PBE gives wolframite-type zinc tungsten oxide an elastic stiffness c33 of 266 GPa, an elastic stiffness c44 of 53.7 GPa and an elastic stiffness c66 of 12.3 GPa.
optB86b-vdW gives hawleyite (cadmium monosulfide) an elastic stiffness c33 of 70.2 GPa, an elastic stiffness c44 of 23.6 GPa and an elastic stiffness c66 of 23.6 GPa.